Calculated properties

Task: estimate the r²SCAN molecular dynamics result for one impact of a neutral 50 eV Ar atom on α-cristobalite SiO2(101) with 4.9 F per nm² (incident along the normal, on a line that passes 0.67 Å from F 0.9 Å above the top and 1.21 Å from Si 0.6 Å below the top, slab at 0 K, depths below the host's highest atom, negative above it) (remark: one trajectory, not a mean).
Answer: instantaneous separation r between the projectile and its nearest neighbour at 0.8 fs 3.24 Å, instantaneous separation r between the projectile and its nearest neighbour at 5 fs 2.60 Å, instantaneous separation r between the projectile and its nearest neighbour at 9.2 fs 1.99 Å, instantaneous separation r between the projectile and its nearest neighbour at 13.4 fs 1.51 Å, instantaneous separation r between the projectile and its nearest neighbour at 16.1 fs 1.40 Å and instantaneous separation r between the projectile and its nearest neighbour at 19.2 fs 1.53 Å

Task: estimate the r²SCAN molecular dynamics result for one impact of a neutral 25 eV C atom on adsorbate-free buckled-dimer Si(100)-p(2×2) surface (incident along the normal, aimed at a point 0.1 Å from the highest Si atom, on a line that passes 0.10 Å from Si at the top and 1.82 Å from Si 1.4 Å below the top, slab at 0 K, depths below the host's highest atom, negative above it) (remark: one trajectory, not a mean).
Answer: instantaneous separation r between the projectile and its nearest neighbour at 22.1 fs 2.66 Å and instantaneous separation r between the projectile and its nearest neighbour at 29.5 fs 3.54 Å

Task: estimate the r²SCAN molecular dynamics result for one impact of a neutral 25 eV Ar atom on bare amorphous InGaZnO<sub>4</sub> (incident along the normal, on a line that passes 1.57 Å from Ga 1.9 Å below the top and 1.76 Å from O 2.2 Å below the top, slab at 0 K, depths below the host's highest atom, negative above it) (remark: one trajectory, not a mean; a learned potential made the glass).
Answer: instantaneous separation r between the projectile and its nearest neighbour at 1.2 fs 3.35 Å, instantaneous separation r between the projectile and its nearest neighbour at 7.1 fs 2.98 Å, instantaneous separation r between the projectile and its nearest neighbour at 13 fs 2.72 Å, instantaneous separation r between the projectile and its nearest neighbour at 19 fs 2.29 Å, instantaneous separation r between the projectile and its nearest neighbour at 25.1 fs 1.91 Å and instantaneous separation r between the projectile and its nearest neighbour at 30.3 fs 1.82 Å

Task: estimate the r²SCAN molecular dynamics result for one impact of a neutral 25 eV Ar atom on initially bare monoclinic HfO2(-111), after adding 10.7 HCl per nm² (incident along the normal, on a line that passes 1.65 Å from Cl 1.4 Å below the top and 0.67 Å from H 4.0 Å below the top, slab at 0 K, depths below the host's highest atom, negative above it) (remark: one trajectory, not a mean).
Answer: instantaneous separation r between the projectile and its nearest neighbour at 1.2 fs 3.70 Å, instantaneous separation r between the projectile and its nearest neighbour at 7.1 fs 3.26 Å, instantaneous separation r between the projectile and its nearest neighbour at 13 fs 2.89 Å, instantaneous separation r between the projectile and its nearest neighbour at 18.9 fs 2.65 Å, instantaneous separation r between the projectile and its nearest neighbour at 24.9 fs 2.58 Å and instantaneous separation r between the projectile and its nearest neighbour at 30.9 fs 2.71 Å

Task: estimate the r²SCAN molecular dynamics result for one impact of a neutral 50 eV Ar atom on restructured form of amorphous Al<sub>2</sub>O<sub>3</sub> with F (incident along the normal, aimed at a point 0.1 Å from the middle of the widest gap between the top atoms, on a line that passes 0.39 Å from Al 1.4 Å below the top and 1.55 Å from O 0.9 Å below the top, slab at 0 K, depths below the host's highest atom, negative above it) (remark: one trajectory, not a mean; a learned potential made the glass).
Answer: instantaneous separation r between the projectile and its nearest neighbour at 0.8 fs 3.70 Å, instantaneous separation r between the projectile and its nearest neighbour at 5 fs 3.13 Å, instantaneous separation r between the projectile and its nearest neighbour at 9.2 fs 2.57 Å, instantaneous separation r between the projectile and its nearest neighbour at 13.4 fs 1.94 Å, instantaneous separation r between the projectile and its nearest neighbour at 18.6 fs 1.37 Å and instantaneous separation r between the projectile and its nearest neighbour at 19.6 fs 1.35 Å

Q: What does r²SCAN molecular dynamics give for one impact of a neutral 25 eV Cl atom on clean (100) surface of TiN (incident along the normal, on a line that passes 1.08 Å from N at the top and 1.12 Å from Ti 0.2 Å below the top, slab at 0 K, depths below the host's highest atom, negative above it) (remark: one trajectory, not a mean)?
A: The instantaneous separation r between the projectile and its nearest neighbour at 0.7 fs is 3.39 Å, the instantaneous separation r between the projectile and its nearest neighbour at 5.8 fs is 2.81 Å, the instantaneous separation r between the projectile and its nearest neighbour at 10.9 fs is 2.29 Å, the instantaneous separation r between the projectile and its nearest neighbour at 16.3 fs is 1.83 Å, the instantaneous separation r between the projectile and its nearest neighbour at 21 fs is 1.57 Å and the instantaneous separation r between the projectile and its nearest neighbour at 24.9 fs is 1.67 Å.

Task: estimate the r²SCAN molecular dynamics result for one impact of a neutral 50 eV Ar atom on bare W(110) (incident along the normal, aimed at a point 0.1 Å from the middle of the widest gap between the top atoms, on a line that passes 1.57 Å from W at the top and 1.73 Å from W at the top, slab at 0 K, depths below the host's highest atom, negative above it) (remark: one trajectory, not a mean).
Answer: instantaneous separation r between the projectile and its nearest neighbour at 0.8 fs 4.27 Å, instantaneous separation r between the projectile and its nearest neighbour at 5 fs 3.67 Å, instantaneous separation r between the projectile and its nearest neighbour at 9.2 fs 3.10 Å, instantaneous separation r between the projectile and its nearest neighbour at 13.4 fs 2.56 Å, instantaneous separation r between the projectile and its nearest neighbour at 17.8 fs 2.09 Å and instantaneous separation r between the projectile and its nearest neighbour at 22.4 fs 1.76 Å

Task: estimate the r²SCAN molecular dynamics result for one impact of a neutral 5 eV H atom on β-Si<sub>3</sub>N<sub>4</sub>(0001), bare and reconstructed (incident along the normal, aimed at a point 0.1 Å from the highest Si atom, on a line that passes 0.10 Å from Si 0.6 Å below the top and 1.66 Å from N at the top, slab at 0 K, depths below the host's highest atom, negative above it) (remark: one trajectory, not a mean).
Answer: instantaneous separation r between the projectile and its nearest neighbour at 0.3 fs 2.97 Å, instantaneous separation r between the projectile and its nearest neighbour at 2.3 fs 2.44 Å, instantaneous separation r between the projectile and its nearest neighbour at 4.3 fs 1.81 Å, instantaneous separation r between the projectile and its nearest neighbour at 6.4 fs 1.19 Å, instantaneous separation r between the projectile and its nearest neighbour at 7.6 fs 1.02 Å and instantaneous separation r between the projectile and its nearest neighbour at 10.1 fs 1.55 Å

Task: estimate the r²SCAN molecular dynamics result for one impact of a neutral 25 eV Cl atom on free sheet of graphene (incident along the normal, on a line that passes 1.10 Å from C at the top and 1.11 Å from C at the top, slab at 0 K, depths below the host's highest atom, negative above it) (remark: one trajectory, not a mean).
Answer: instantaneous separation r between the projectile and its nearest neighbour at 52.9 fs 2.25 Å, instantaneous separation r between the projectile and its nearest neighbour at 73 fs 2.80 Å and instantaneous separation r between the projectile and its nearest neighbour at 90 fs 3.36 Å

Task: estimate the r²SCAN molecular dynamics result for one impact of a neutral 25 eV H atom on clean (100) surface of MgO (incident along the normal, on a line that passes 1.09 Å from O at the top and 1.11 Å from Mg at the top, slab at 0 K, depths below the host's highest atom, negative above it) (remark: one trajectory, not a mean).
Answer: instantaneous separation r between the projectile and its nearest neighbour at 0.1 fs 3.29 Å, instantaneous separation r between the projectile and its nearest neighbour at 1 fs 2.71 Å, instantaneous separation r between the projectile and its nearest neighbour at 1.9 fs 2.15 Å, instantaneous separation r between the projectile and its nearest neighbour at 2.9 fs 1.63 Å, instantaneous separation r between the projectile and its nearest neighbour at 3.8 fs 1.22 Å and instantaneous separation r between the projectile and its nearest neighbour at 4.8 fs 1.00 Å